We ran ωB97X-D3(BJ) on the pre-reactive complex for the oxidative addition reaction RhH(CO)3 + H2S → RhH2(SH)(CO)3 in the gas phase (singlet) and found that its ΔS with respect to the free reactants at 298 K and 1 bar is -141.7 J/(mol K) and its sum of Hirshfeld charges on the atoms of the first reactant is -0.15 e. We ran G0W0@ωB97X-D3(BJ)//ωB97X-D3(BJ) on gaseous Si(NMe2)(OMe)3 (name: (dimethylamino)trimethoxysilane) and found that its binding energy of occupied level 7, counted from the highest, with levels of like energy grouped is 13.1 eV, its binding energy of occupied level 8, counted from the highest, with levels of like energy grouped is 13.9 eV, its binding energy of occupied level 9, counted from the highest, with levels of like energy grouped is 15.0 eV, its binding energy of occupied level 10, counted from the highest, with levels of like energy grouped is 15.5 eV, its binding energy of occupied level 11, counted from the highest, with levels of like energy grouped is 15.8 eV and its binding energy of occupied level 12, counted from the highest, with levels of like energy grouped is 16.5 eV. When a pair made of Be at the Al position and Mg at the Al position in wurtzite AlN [#186] (in its lowest form at each charge) is calculated with HSE06 (remark: the pair may not be bound; its two charges lie on unlike sites or axes; not checked against measurements), the charge-state transition level (2-/-) referenced to the VBM is 1.65 eV, the linear pressure coefficient of ε(-1/-2) − E_VBM is 4 meV/GPa and the pressure coefficient of E_C − ε(-1/-2) is 40 meV/GPa. When Si-doped BP (F-43m, 6.7×10²⁰ cm⁻³, 1.56% of P sites substituted) (periodic array of neutral dopants, at the undoped r2SCAN lattice, no spin-orbit coupling) is calculated with r2SCAN (remark: not checked against measurements), the ratio of free-hole concentration to dopant concentration is 1. We ran finite-field PBEsol on those unreacted O-H bonds that were held in place (2 per cell) around the step O-H* + MoO2Cl2 → O-MoO2Cl* + HCl on hydroxylated (-111) surface of monoclinic ZrO2 with 4.5 bridging OH groups per nm² (1.3 nm² cell) (remark: not checked against measurements; each bond is taken as a local mode) and found that its sum of the infrared intensities of their stretching vibrations before the step, for light polarized along the surface normal is 8 km/mol. We ran PBEsol on HSE06 geometries on a pair made of Cl at the O position and Cl at the O position in alpha-Al2O3 (charge +1, spin 1/2, about C1 symmetry, nucleus: O with 4 Al at 1.80 to 2.01 Å, 1.8 Å from the atom with the most spin) (remark: this charge is never the stable one) and found that its isotropic part of the ¹⁷O hyperfine tensor is -66.3 MHz, its uniaxial hyperfine constant b of the oxygen-17 nucleus (A∥ = a + 2b) is -4.86 MHz and its net unpaired spin inside the atomic Voronoi polyhedron is 0.038 electrons. We ran harmonic transition-state theory on rev-vdW-DF2 on the reaction RhCp(CO)2* → Rh(CO)2* + (Cp)* on Rh(211) precovered with 7.9 O per nm² (1.78 nm² cell) (remark: this method missed its lab check on clean surfaces' barriers; the layer rearranges into a higher form than its reference, and a lower one may exist; an adsorbate's ring lies on the surface, and has nearly left its metal; may be too fast, as any rise to the separated fragments isn't counted) and found that its 200 °C forward rate constant, log10(k/s⁻¹) is 6.4, its 300 °C forward rate constant, log10(k/s⁻¹) is 7.6 and its 400 °C forward rate constant, log10(k/s⁻¹) is 8.5. When a short-circuited Mo(110)/HfO2(001)/Mo(110) capacitor with a polar Pca2_1 film (8 cation planes thick, bcc Mo strained to fit the film, abrupt single-domain model, polarization counted from cubic fluorite, with 1/2 O removed for each outermost cation at its top interface, polarized toward the top interface) is calculated with TASK on r²SCAN+rVV10 geometries (remark: not checked against measurements), the Φ_n(top interface) − Φ_n(stoichiometric top interface) is -1.55 eV. We ran rev-vdW-DF2 on an ordered monolayer of the thiol C6H6S (R-SH → RS* + H*, R = phenyl, H* on a surface anion) on clean MgO(100) surface (4.55 molecules per nm², 2 per cell) (remark: not checked against measurements; protons moved, so the layer isn't quite the equation's product) and found that its energy change per molecule on reaction of the gas with the uncoated surface (negative if energy is released) is -0.85 eV and its reaction energy per unit area relative to the uncoated surface and gas-phase molecules (negative = favorable) is -3.9 eV/nm². We ran r2SCAN on an O atom (bonded to 3 Ga; 3.45 Å from the defect) at an O vacancy (charge +2; the missing O was bonded to 4 Ga; nearest metals Ga at 2.0 Å, Ga at 2.1 Å, Ga at 2.3 Å, Ga at 2.4 Å and Ga at 3.6 Å) in a-GaZnO (Ga:Zn = 5:1) (remark: not checked against measurements; a learned potential made the glass; without the cell's charged background, about 0.2 eV higher per unit of positive charge; with the core hole its sign may differ) and found that its O 1s BE shift (initial state only) vs. mean O BE of the defect-free film is 0.23 eV and its initial-state O 1s core-level shift (CLS) from the same atom's binding energy in the pristine structure is 0.06 eV. We ran HSE06 on a pair made of Ge at the La position and Ge at the La position in hexagonal La2O3 [#164] (charge -1, spin 1/2, about C1 symmetry, nucleus: O with 1 Ge at 1.82 Å and 3 La at 2.55 to 2.63 Å, 1.82 Å from the atom with the most spin) (remark: this charge is never the stable one) and found that its isotropic part of the ¹⁷O hyperfine tensor is -45.2 MHz, its uniaxial hyperfine constant b of the oxygen-17 nucleus (A∥ = a + 2b) is -15.3 MHz, its ¹⁷O C_Q is -4.95 MHz, its asymmetry parameter η is 0.33, its net unpaired spin inside the atomic Voronoi polyhedron is 0.092 electrons and its spin-up minus spin-down s occupation in the atom's PAW sphere is 0.006 electrons. We ran r2SCAN on a Ga atom (bonded to 5 O at 1.89 to 2.08 Å) in Ga2O3 in the amorphous state (defect-free, quenched sample 5) (remark: such values missed their lab check; a learned potential made the glass) and found that its ⁷¹Ga C_Q is -16.6 MHz and its electric field gradient asymmetry parameter is 0.09. We ran rev-vdW-DF2 on an ordered monolayer of the carboxylic acid C13H10O2 (R-COOH → RCOO* + ½ H2, R = biphenyl-4-yl) on pristine Cu(100) (4.51 molecules per nm², 2 per cell) (remark: this kind of calculation missed its lab check) and found that its monolayer height, measured from the uncoated surface's highest atom to the molecules' highest atom with H omitted is 11.0 angstrom. We ran optB86b-vdW on r²SCAN geometries on vacancy-mediated migration of Ti in cubic Ni3Si [#221] (on Ni's site, paired with a vacancy of Ni) (remark: not checked against measurements; an upper bound; activation energies built on it missed their lab check) and found that its migration barrier in all three dimensions is 1.00 eV and its highest saddle-point energy for solute jumps, relative to the most stable solute–vacancy pair is 0.33 eV. When Al+P co-substituted HfO2 with the tetragonal P42/nmc structure (cation-site fractions: 9.38% Al, 9.38% P) (stress-free, one quasi-random Hf26Al3P3O64 cell) is calculated with r²SCAN+rVV10 (remark: the tetragonal cell is distorted, and is tetragonal only on average), the density ρ is 9.322 g cm⁻³. When an N vacancy with added H near the interface of Si3N4 on the polar faces of GaN (3.9 Å into the GaN from interface 1, the Ga face, (0001), of GaN against Si3N4) is calculated with HSE06 (remark: one site in one model; the passivant doesn't stay bonded at the defect; this method missed its lab check), the energy of the +2/0 transition level relative to the valence-band edge of GaN is 2.07 eV. When the etch step (*N)2(*NH)SiF + Cl(g) → (*N)2SiClF + *NH• (Cl• breaking the Si-N back bond (to *NH), from the Si side) on (0001) surface of β-Si3N4 covered with 6.0 F/nm² and 6.0 NH/nm² (1.50 nm² cell) is calculated with HSE06-D3(BJ)//r²SCAN+rVV10 (remark: not checked against measurements; other bonds change too; without the halogen atom's spin-orbit coupling), the ΔE from the separated reactants to the product is 3.57 eV. We ran PBEsol on polar orthorhombic (Pca21) HfO2 with Ti on 6.25% of the cation sites (clamped to the polar phase's (111) plane at -2% biaxial strain, in its own lowest orientation, one quasi-random Hf30Ti2O64 cell) (remark: not checked against measurements) and found that its energy above the polar Pca2_1 film is -0.4 meV per formula unit. We ran HSE06 on interstitial W in monoclinic HfO2 (in its lowest form at each charge) (remark: the supercell may bias an open shell's anisotropy; not checked against measurements) and found that its lowest eigenvalue of the elastic dipole tensor in charge state +1, with the Fermi level at the VBM (positive for lattice expansion) is 13.5 eV, its intermediate principal component of the defect elastic dipole in charge state +1, Fermi energy at the valence-band maximum, positive for a defect that expands the host is 17.0 eV and its largest eigenvalue of the defect force-dipole tensor at charge +1, with the Fermi level at the valence band edge (positive when the defect expands the lattice) is 26.9 eV. When the reaction N2H4* → 2 NH2* on Ir(211) precovered with 1.6 (EtCp) per nm² (1.82 nm² cell) is calculated with rev-vdW-DF2 (remark: not checked against measurements), the energy of reaction with all species adsorbed separately is -2.48 eV. When a pair made of a vacancy and interstitial H in diamond (C) (charge -3, atom: C with 3 C at 1.48 Å, 1.7 Å from the defect) is calculated with PBEsol ΔSCF on r²SCAN geometries (remark: such values missed their lab check; one k-point can split like atoms by about 0.3 eV), the C 1s core-level shift (CLS) referenced to the ideal bulk crystal is -5.90 eV. When an O atom (bonded to 2 In and 1 Ga; 3.32 Å from the defect) at an O vacancy holding one H (charge +1; as H on metal; the missing O was bonded to 3 Ga; nearest metals Ga at 1.9 Å, Ga at 1.9 Å, Ga at 2.6 Å, In at 3.2 Å and Ga at 3.3 Å) in amorphous In-Ga oxide (In:Ga = 1:2) is calculated with HSE06 on r²SCAN geometries (remark: such values missed their lab check; a learned potential made the glass), the ¹⁷O QCC (C_Q) is 5.14 MHz. When polar orthorhombic (Pca21) Hf0.5Zr0.5O2 with Sn on 6.25% of the cation sites ((111) film at +2% biaxial strain, one quasi-random Hf15Zr15Sn2O64 cell, uniform polarization reversal through the tetragonal structure) is calculated with r²SCAN+rVV10 (remark: not checked against measurements), the transition-state energy for polarization switching, relative to the initial polar state is 47.8 meV per formula unit, the total energy change on polarization reversal with the dopant configuration frozen is 4.5 meV per formula unit, the spontaneous polarization P_s (half the switched charge along c) is 45.0 μC cm⁻² and the out-of-plane spontaneous polarization is 25.7 μC cm⁻². We ran r²SCAN+rVV10 on rescaled PBEsol geometries on cubic Co(221) surface [#225] (unreconstructed, vicinal to (111)) (remark: not checked against measurements) and found that its specific surface energy is 2.98 J/m^2. Experiment gives Co (Fm-3m) a mean surface energy of 1.95 J/m² (solid-vapour, near melting point).